Simulation summary

amorphous InGaZnO4 (cooled at 270 K/ps), Ga atom (bonded to 4 O at 1.82 to 1.89 Å) (the higher in coupling of 2 such), defect-free, quenched sample 8
functional: r2SCAN
remark: such values missed their lab check; a learned potential made the glass
NQCC C_Q for Ga-71: 20.1 MHz
asymmetry parameter η of the electric field gradient tensor: 0.48